First-principles data

formula & space group & system & functional & remark & result \\
\hline
Pca2₁ HfO$_2$ with an uncompensated oxygen-vacancy concentration of 3.12% of the O sublattice & - & (111) film at +2% biaxial strain, Hf32O62 cell, single domain, axis 1 the long one and 3 along the polarization as counted from fluorite & r2SCAN+rVV10 & not checked against measurements & elastic modulus C11 336 GPa; elastic modulus C22 385 GPa; elastic modulus C33 368 GPa; elastic modulus C23 114 GPa; elastic modulus C13 88 GPa; elastic modulus C12 120 GPa \\
free-standing (110) film of 8 cation layers cut from zinc blende (F-43m) AlN & - & indexed on a 4.4 × 4.4 × 4.4 Å cell, bare & HSE06 on r2SCAN+rVV10 geometries & not checked against measurements; the k-mesh can miss a band edge & ionisation potential averaged over the two faces 6.38 eV; electron affinity averaged over both surfaces 2.40 eV; calculated bandgap (counting any surface states) 3.98 eV \\
Cu & Fm-3m & interstitial S at the 1/2⟨110⟩ 60° dislocation, Burgers vector 1/2⟨110⟩, line along ⟨110⟩, glide plane (111), one defect per 7.6 Å of line & DFT (PBEsol) & the same calculation in r2SCAN missed its lab check & defect–dislocation interaction energy, with attraction counted as positive 1.48 eV \\
amorphous Si3N4 with 4.3 NH2 and 4.3 NH per nm² & - & reaction benzotriazole → C6H4N3* + H* (by N-H scission, opening one of the surface's Si-N bonds), 1.16 nm² cell, gas at 10 Pa & transition-state theory on HSE06-D3(BJ)//r2SCAN+rVV10 & r2SCAN+rVV10 missed its lab check on sticking probabilities; its edge-sharing tetrahedra may be unusually reactive; one patch of a glass that a learned potential made; the product can fall back, so it assumes a further step that takes 1 s; the slab has a lower form; with estimated vibrations & log10 of the net turnover frequency in s⁻¹ at 150 °C, neglecting competing reactions -4.6; log10 of the net turnover frequency in s⁻¹ at 250 °C, neglecting competing reactions -6.1; log10 of the net turnover frequency in s⁻¹ at 350 °C, neglecting competing reactions -7.2; log10 of the net turnover frequency in s⁻¹ at 450 °C, neglecting competing reactions -8.0 \\
a-SiO$_2$ with 4.1 surface OH sites per nm² & - & band of the O-H stretch of hydrogen-bonded OH bonded to Si (one mode per cell) at the reacting site after the step O-H* + O-SiH3* → (O)2SiH2* + H2 (earlier: SiH3(NiPr2) binds at O-H and loses NiPr2 as HNiPr2), 1.5 nm² cell & rev-vdW-DF2 & one small patch, and a learned potential made the glass; the product may have lower forms & mean length of the bonds involved in the stretch 0.979 Å \\
gaseous InCl2(NiPr2) & - & name: dichloro(diisopropylamido)indium & ωB97X-D3(BJ) & - & zero point energy (ZPE) 5.391 eV \\
CaNi$_2$P$_2$ & I4/mmm & (110) top surface, current in that plane and perpendicular to [1-11], single crystal with fully diffuse surfaces & r2SCAN + a Boltzmann size-effect model & not checked against measurements; its bulk resistivity comes from a calculation that missed its lab check & resistivity of a 5 nm wide square wire at 295 K 43.4 μΩ-cm; resistivity of a 10 nm wide square wire at 295 K 29.5 μΩ-cm; resistivity of a 20 nm wide square wire at 295 K 22.5 μΩ-cm \\
amorphous SiOₓ with x = 1.75 (modelled as Si40O70) & - & one H2O molecule, at one cell's bottleneck, in a ring of 7 Si and 6 O atoms, centred 2.37 Å from the nearest atom of the undisturbed glass, closest contact H to O 1.94 Å & transition-state theory on r2SCAN+rVV10 & not checked against measurements; the glass is a bond-switching model; uncertain by an order of magnitude or more; a real film may be far more permeable & decadic logarithm of the gas permeability coefficient in mol·m⁻¹·s⁻¹·Pa⁻¹ for that cell at infinite dilution and 200 °C -15.4; decadic logarithm of the gas permeability coefficient in mol·m⁻¹·s⁻¹·Pa⁻¹ for that cell at infinite dilution and 400 °C -15.2; decadic logarithm of the gas permeability coefficient in mol·m⁻¹·s⁻¹·Pa⁻¹ for that cell at infinite dilution and 900 °C -14.9 \\
post-reactive complex for CH$_3$CH$_2$SH + SiF(OSiH$_3$)$_3$ → HF + Si(OSiH$_3$)$_3$(SCH$_2$CH$_3$) (gas phase) & - & singlet; second reactant: a molecular model of a fluoride; surface modeled: silica & PBE0-D3(BJ)//ωB97X-D3(BJ) & not checked against measurements & enthalpy relative to the separated reactants at 298 K 50.3 kJ/mol \\
Si & - & germanium–silicon complex (Ge$_\text{Si}$–Si$_\text{i}$), charge -1, spin 1/2, about Cs symmetry, nucleus: Si with 4 Si at 2.35 to 2.36 Å, 4.33 Å from the atom with the most spin, mean of 2 alike & DD-PBE0 on HSE06 geometries & probably depends on the cell's size; sensitive to the k-mesh; the isotropic part lacks core polarization & ²⁹Si a$_{iso}$ -81.8 MHz; b(²⁹Si) (A∥ = a + 2b) -1.73 MHz \\
rutile TiO2 & P42/mnm & Al on Ti's site next to a vacancy of O, charge +2, spin 1/2, about C1 symmetry, nucleus: Al with 5 O at 1.77 to 1.92 Å, part of the defect, 1.92 Å from the atom with the most spin & DD-PBE0 on HSE06 geometries & the isotropic part lacks core polarization & a$_{iso}$(²⁷Al) -20.4 MHz; b(²⁷Al) = (A$_∥$ − A$_{iso}$)/2 1.13 MHz \\
an SnS-type monolayer of GeSe & - & at -2% biaxial strain, in a form with the polar displacement turned along the zigzag axis, on the polar form's lattice & r2SCAN+rVV10 & not checked against measurements; the gap closes away from the polar form, so it's sensitive to the k-mesh & E$_{tot}$ w.r.t. the polar form 449.90 meV per 4-atom cell \\
[Pd(OH)$_3$(H$_2$O)$_3$]⁺(aq) = [Pd(OH)$_4$(H$_2$O)$_2$](aq) + H⁺(aq) & - & - & r2SCAN-D4/SMD//B3LYP-D4 with 12 explicit outer waters & the same calculation in ωB97M-V/SMD missed its lab check; the method's mean absolute error on like measurements is 2.6 log units & acid dissociation exponent at 25 °C 2.2 \\
SiH$_2$Cl on the Si-terminated (10$\bar{1}$2) surface of TaSi$_2$ & - & - & rev-vdW-DF2 & this method missed its lab check & E$_f$ [SiH$_4$(g)/HCl(g)/H$_2$(g) reference] -1.77 eV \\
Ru(CH$_2$CHCCH$_2$)* → Ru* + CH$_2$CHCCH$_2$* on the Ru(10$\bar{1}$5) surface & - & - & RPBE//rev-vdW-DF2 & this method puts whole depositions too far uphill & reaction energy with each species adsorbed separately 0.09 eV \\
single H2O inserted into amorphous In-Ga-Zn oxide (5:1:3 cation ratio) as an intact molecule or an OH pair & - & at a site beside a void where it rests at charge 0 as two hydroxyls, with O bonded to Zn at 2.06 Å, In at 2.23 Å, In at 2.24 Å, and O bonded to Zn at 2.08 Å, In at 2.15 Å, In at 2.51 Å & HSE06 (relaxed in HSE06) & a learned potential made the glass; not checked against measurements, and a related check on crystals missed; one site in one model & ΔE(molecule → 2 OH) -0.30 eV \\
gas-phase reaction MoOCl4 + B(OH)(OSiH3)2 → Mo(OB(OSiH3)2)(OH)Cl4 & - & second reactant: a molecular model of boron's hydroxyl; surface modeled: silica & r2SCAN-D4//ωB97X-D3(BJ) (ωB97X-V for some structures) & not checked against measurements & activation enthalpy ΔH‡ at 298 K for the singlet pathway from isolated reactants 93.0 kJ/mol \\
ZrB$_2$ & P6/mmm & AlB2-type structure, in shear on (0001) along [1-100], other stresses relaxed & r2SCAN meta-GGA & - & Zr-B bond length (most elongated bond of this type) under a shear strain of 0% 2.549 Å; Zr-B bond length (most elongated bond of this type) under a shear strain of 1.4% 2.567 Å; Zr-B bond length (most elongated bond of this type) under a shear strain of 3.5% 2.596 Å; Zr-B bond length (most elongated bond of this type) under a shear strain of 7% 2.648 Å; Zr-B bond length (most elongated bond of this type) under a shear strain of 10.5% 2.704 Å; Zr-B bond length (most elongated bond of this type) under a shear strain of 14% 2.763 Å \\
CCN adsorbed on Rh(111) & - & - & rev-vdW-DF2 & - & q$_{Bader}$(ads) -0.45 e; adsorption-induced work function change at a coverage of one adsorbate per 1.01 nm² 0.83 eV; harmonic ν$_{max}$ of the adsorbate 2143 1/cm \\
In$_2$O$_3$ in the amorphous phase & - & In atom (bonded to 5 O and 1 H; to 6 O without the defect; 2.25 Å from the defect) at an O vacancy holding two H (charge +2; as one H on metal and a hydroxyl; the missing O was bonded to 4 In; nearest metals In at 2.0 Å, In at 2.3 Å, In at 2.4 Å, In at 3.0 Å and In at 3.7 Å) & r2SCAN meta-GGA & such values missed their lab check, which had only other elements; a learned potential made the glass; the sign means little, as η is near 1 & indium-115 quadrupolar coupling C_Q -259 MHz; electric field gradient asymmetry parameter 0.92 \\
pair of neutral P and Ta atoms in vacuum & - & lowest electronic state found, relative to the separate atoms & scalar-relativistic ωB97M-V & not checked against measurements & V(r = 0.25 Å) 10188.1 eV; V(r = 0.3 Å) 6472.8 eV; V(r = 0.35 Å) 4327.4 eV; V(r = 0.4 Å) 3005.8 eV; V(r = 0.45 Å) 2136.0 eV; V(r = 0.5 Å) 1536.1 eV \\
low-density non-crystalline InGaZnO$_4$ (mass density 5.24 g/cm³) & - & O atom (neighbours Ga at 1.83 Å (which has 4 O), Ga at 1.85 Å (4 O), Zn at 1.94 Å (4 O)), defect-free, quenched sample 6 & r2SCAN ΔSCF & not checked against measurements; a learned potential made the glass & O 1s binding energy relative to the average for oxygen in the defect-free film 0.21 eV \\
van der Waals heterostructure of monolayer InSe on polar monolayer Al$_2$Te$_3$ (α-In$_2$Se$_3$ structure) & - & 1×1 on 1×1 cells, the polar layer strained to fit, the polar layer's dipole towards InSe, which lies on its fourfold side & optB86b-vdW & not checked against measurements; rough, as the gap is nearly or fully closed & valence band edge referenced to the upper vacuum level -4.518 eV; vacuum-aligned CBM (top-side vacuum reference) -4.510 eV \\
bare Co(0001) & - & band of the scissor of CH2 bonded to C and S (one mode per cell) at the reacting site after the step EtSH → SEt* + H* (EtSH dissociates at a bond to H), 0.8 nm² cell & DFT (PBEsol) & such values missed their lab check in r2SCAN+rVV10; the product may have lower forms & ν̃_harm 1379 1/cm \\
Ni$_3$Sn & Pmmn & r2SCAN structure, axes a < c < b & r2SCAN meta-GGA & - & product of bulk resistivity and electron mean free path for current along a, with constant mean free path 8.76 ×10⁻¹⁶ Ω m²; ρλ along the b axis at constant λ 12.8 ×10⁻¹⁶ Ω m²; resistivity–mean free path product for transport along c, constant-λ approximation 9.66 ×10⁻¹⁶ Ω m²; ρλ product (constant mean free path, from the direction-averaged conductivity) 10.1 ×10⁻¹⁶ Ω m² \\
Ge & - & carbon–vacancy complex (CGe–VGe), net spin 2 μB at charge -2 and 1 μB at charge -3 & DD-r2SCAN & the spin is unsure; less sure for a partly filled level; depends on the cell's size; such values missed their lab check & Franck–Condon energy E$_{FC}$ in final charge state -2, from the ground-state geometry of initial charge state -3 0.05 eV; Huang–Rhys factor S for relaxation in charge state -2 from the geometry of charge state -3 4.0; effective mode energy in charge state -2, one-dimensional -2/-3 configuration coordinate 13 meV; Franck–Condon energy E$_{FC}$ in final charge state -3, from the ground-state geometry of initial charge state -2 0.06 eV; Huang–Rhys factor S for relaxation in charge state -3 from the geometry of charge state -2 4.4; effective mode energy in charge state -3, one-dimensional -2/-3 configuration coordinate 14 meV \\
a-HfO$_2$ slab with 6.7 surface OH per nm² & - & reaction Hf(NMe2)4 → HfC8H24N4(H)* (in which the surface's O-H bond parts, with what it took from the surface in brackets; Hf(NMe2)4 = tetrakis(dimethylamido)hafnium) at a full inhibitor layer of benzenethiol (bound by PhSH + OH* → C6H5S* + H2O; 4.2 per nm²), less one molecule per cell,, 1.19 nm² cell & HSE06-D3(BJ)//r2SCAN+rVV10 & not checked against measurements; an unconfirmed saddle; one patch of a glass that a learned potential made & E$_{TS}$ relative to the separated reactants -0.78 eV; E$_a$ from the adsorbed state 0.19 eV; E$_{TS}$(inhibited) − E$_{TS}$(uninhibited), each at its best site 1.70 eV \\
amorphous 1:3:2 indium-gallium-zinc oxide & - & Ga atom (bonded to 4 O; 3.62 Å from the defect) at an O vacancy (charge +2; the missing O was bonded to 1 Ga and 2 Zn; nearest metals Zn at 2.4 Å, Zn at 2.6 Å, Ga at 2.8 Å, Ga at 3.4 Å and Ga at 3.4 Å) & r2SCAN meta-GGA & such values missed their lab check; a learned potential made the glass & ⁷¹Ga NMR quadrupolar coupling parameter C_Q -15.3 MHz; electric field gradient asymmetry parameter 0.09 \\
CdI2-type HfS$_2$ & - & hydrogen replacing sulfur (HS) & HSE06 hybrid DFT & - & nearest-neighbour H–Hf distance, charge state +1 2.26 Å; H off-site displacement, q = +1 0.80 Å; nearest-neighbour H–Hf distance, charge state 0 2.26 Å; H off-site displacement, q = 0 0.80 Å \\
clean (110)-oriented RuAl surface & - & Si atom (in SiH2; bonded to 2 H, and to 2 Ru of the surface) of reacted SiH4 (split into SiH2 (on Ru) and 2 × H (on Ru)), coverage 1.00 per nm² & r2SCAN ΔSCF on r2SCAN+rVV10 geometries & its lab check passed, but had no case like this; other products may be lower & E$_B$(Si 2p3/2) (E$_F$ = 0, calibrated to one experimental line) 98.72 eV \\
thermal atomic layer deposition of Al$_3$Ta from sequential pulses of Ta((CH$_3$)$_3$CN)(N(CH$_3$)$_2$)3 and Al(C$_2$H$_5$)$_3$ on the Al-terminated Al$_3$Ta(110) surface & - & doses: 10 Pa for 2 s then 100 Pa for 10 s, with 5 s purges & a mean-field microkinetic model on rev-vdW-DF2 (worse than guessing on published processes) & this model missed its lab check; growth from the precursor alone may be false; the model has no sink for the precursor's carbon, so any that stays limits growth; the cycles deposit an excess of the co-reactant's metal, off the film's composition, with solid Al4C3 favoured; the co-reactant alone keeps depositing its own metal & net growth per cycle (GPC) of Al at 400 °C 50000 atoms/nm²; net growth per cycle (GPC) of Ta at 400 °C 3.1 atoms/nm² \\
N_O in amorphous In-Ga-Zn-O (In:Ga:Zn = 3:1:1) & - & at an O site originally bonded to Zn at 1.91 Å, In at 2.02 Å, In at 2.03 Å & DD-PBE0 & a learned potential made the glass; not checked against measurements, and a related check on crystals missed; a single hole may be bound too weakly; one site in one model & E$_{CBM}$ - E(+1/0) 0.74 eV; E$_{CBM}$ - E(0/−1) 0.89 eV; E(+1/0) - E$_{VBM}$ 2.26 eV; E(0/−1) - E$_{VBM}$ 2.11 eV \\